DFT results

At the RPBE//rev-vdW-DF2 level, loss of a C atom from CH₃C(C)O* to the Ru(0001) surface, leaving CH₃CO* + C* (remark: not checked against measurements) shows a reaction energy for separately adsorbed reactants and products of -0.12 eV. According to optB88-vdW//rev-vdW-DF2, the CCHCHCHCHC* fragmentation step giving CHCHCHC* + CHC* on an Mo(110) slab (remark: not checked against measurements) has a reaction energy for separately adsorbed reactants and products of -0.87 eV.